Computed values

wurtzite AlAs (space group #186) was studied in evGW0 from r²SCAN, where its smallest direct gap from eigenvalue self-consistent GW0 equals 2.98 eV. Experiment gives AlAs (phase not stated) a smallest direct gap of 3.13 eV (4 K).